DFT results

Compound, Symmetry, System, Functional, net magnetization [μB/atom]
LaMnSiN, "P4/nmm, no. 129", antiferromagnetic order between adjacent (001) planes, HSE, 0.00
Ni3SbI3, "Pm, no. 6", with the lattice vectors of Zn3SbI3, PBEsol+SOC, 0.24
Co2Cu3Ni3, "Pm, no. 6", -, r2SCAN+rVV10, 0.70
MoRuIrO6, "P-3m1, no. 164", "P-3m1 chemical order, 0% hetero-pairs", optPBE-vdW, 0.21